Q: What does r²SCAN give for an O atom (bonded to 2 In and 1 Zn; 2.81 Å from the defect) at an O vacancy holding one H (charge -1; as H on metal; the missing O was bonded to 1 In, 1 Ga and 1 Zn; nearest metals Zn at 2.0 Å, In at 2.1 Å, Ga at 2.2 Å, Ga at 2.6 Å and Ga at 2.9 Å) in InGaZnO$_4$ in the amorphous state (remark: not checked against measurements; a learned potential made the glass; it may ionize in a larger cell; metals trap two of the electrons, and in HSE06 such forms are almost never as stable as charge +1; without the cell's charged background, about 0.2 eV higher per unit of positive charge; with the core hole its sign may differ)?
A: The initial-state O 1s binding-energy shift (relative to its element's mean in the defect-free film) is -0.37 eV and the initial-state O 1s binding-energy shift (relative to the same atom without the defect) is -0.09 eV.